First-principles data

Calculations on Y2C electride (R-3m) (+5.4% shear strain between [0001] and [11-20]) with BEEF-vdW yield a density of states within about 0.2 eV of the Fermi level of 0.890 states/eV per atom, a mean Fermi velocity of 2.136 10⁵ m/s, an energy relative to the unstrained cell of 2.852 meV/atom and a shear stress of 0.734 GPa.
Calculations on Ti3PtSi4 (Pm) (+1.5% uniaxial strain along [001], other dimensions held) with r2SCAN yield a calculated band gap of 0.00 eV.
Calculations on Sb2STe2 (P2/m) (+2% uniaxial strain along [010]) with r2SCAN+D3(BJ) yield a volume of 30.2 Å³/atom.
With PBEsol, we obtain for Ti2BN (Cmcm) a volume of 9.9 Å³/atom.
With HSE06, we obtain for MoPt2S4Te2 (C2/m) a net moment of 0.22 μB/atom.
With SevenNet-l3i5+D3(BJ) (machine-learned potential), we obtain for AsCl₂H₅ (No. 44) a shear modulus (Hill average) of 3.43 GPa, a Young's modulus (Hill average) of 9.28 GPa and a Poisson's ratio (Hill average) of 0.352.
With MGGAC, we obtain for Ca6SO2F6 (P-31m) (remark: doubtful) a hole mass (harmonic mean over directions) of 2.017 m_e.
With HSE06, we obtain for AsP₃Sc₈Se₄ (No. 166) a calculated band gap of 0.00 eV.
Calculations on S₆TaTe₂W₃ (No. 44) with rVV10 yield a volume of 21.0 Å³/atom.
With r2SCAN+D3(BJ), we obtain for Mo₃S₂Se₄ (No. 8) (+1.5% biaxial strain in the (001) plane) a lattice constant a of 13.08 Å, a lattice constant b of 3.309 Å, a lattice constant c of 9.893 Å, a density of 6.148 g/cm³, a mean distance to the nearest neighbour of 2.455 Å and a shortest distance from Se to its first shell of neighbours of 2.517 Å.
Calculations on Pb₂SrTe₃ (No. 164) with HSE12s yield a calculated band gap of 1.67 eV.
Calculations on CaCl₄Ge (No. 12) with r2SCAN-L yield a mean electron mass of 0.72 m_e.
Calculations on MoNb₃W₄ (No. 139) (at 5 GPa) with r2SCAN yield a density of states within about 0.4 eV of the Fermi level of 0.498 states/eV per atom.
With HSE06, we obtain for La8As4Sb3P (I4/mmm) (+4.5% uniaxial strain along [001]) a calculated band gap of 0.00 eV.
With GLLB-SC, we obtain for wurtzite TeZn (No. 186) (+2% uniaxial strain along [11-20]) a mean electron mass of 0.10 m_e. Experiment gives unstrained TeZn (cubic, F-43m) an electron mass of 0.122 m_e.
Calculations on Sb₃Sn (No. 166) with revTPSS yield a calculated band gap of 0.00 eV.
Calculations on AgCuAuI2Br2 (Aem2) with GFN1-xTB (tight binding) (remark: doubtful: it relaxed to a cell whose proportions differ from the given one's by over 8%) yield a longitudinal speed of sound in a polycrystal of 2.107 km/s, a transverse speed of sound in a polycrystal of 1.067 km/s and an elastic Debye temperature of 112.4 K.
With r2SCAN, we obtain for Fe₅Sn (No. 164) (-4.5% biaxial strain in the (0001) plane, other dimensions held) a density of states within about 0.2 eV of the Fermi level of 0.543 states/eV per atom, a spin polarisation near the Fermi level of -35.23 %, a largest spin moment on one atom of 2.736 μB, an energy relative to the unstrained cell of 73.44 meV/atom and a mean in-plane stress, positive in tension of -21.55 GPa.
Calculations on C₂H₆N₄Se₂ (No. 14) (at 4.5 GPa) with r2SCAN+D3(BJ) (remark: doubtful) yield a hole mass (harmonic mean over directions) of 1.751 m_e.
Calculations on BaBi₂Ca₄P₂Sr (No. 99) (P4mm order with 0% unlike pairs) with PBEsol+D3 (remark: doubtful: it includes the strain energy of another functional's geometry) yield an energy relative to the I4mm order of -3.422 meV/atom.
Calculations on AuIn₄Sb₅ (No. 166) (on the lattice of In4GaSb5) with r2SCAN yield a calculated band gap of 0.00 eV.
Calculations on W2CrTe4Se2 (P3m1) with BLYP (remark: doubtful: it includes the strain energy of another functional's geometry) yield an energy of formation of -0.06 eV/atom.
Calculations on Fe2Ni (P-3m1) (-3% biaxial strain in the (11-20) plane) with PBEsol yield a density of states within about 0.2 eV of the Fermi level of 1.392 states/eV per atom, a mean Fermi velocity of 2.575 10⁵ m/s, a largest spin moment on one atom of 2.190 μB and a mean in-plane stress, positive in tension of -12.19 GPa.
Calculations on Zr2TiZn3 (P4/mmm) with PBEsol yield a volume of 16.8 Å³/atom.